First-principles data

When the reaction Rh(EtCp)(chd)* → Rh(EtCp)* + chd* on Rh(111) precovered with 7.6 O per nm² (1.57 nm² cell, chd: 1,3-cyclohexadiene) is calculated with rev-vdW-DF2 (remark: the layer has a lower arrangement that the search missed; counts from the reactant's rearranged layer; the top may be too high, as its layer is in a higher form than the reactant's; the search may have missed a lower arrangement of the layer; DFT didn't follow the whole path), the r(Rh···C) of the scissile bond in the transition structure is 2.90 Å, the modulus of the imaginary harmonic frequency of the transition structure on a rigid slab is 64 1/cm, the net Bader charge on the adsorbate in the activated complex is 1.08 e and the zero-point energy correction to the forward activation energy is 0.01 eV.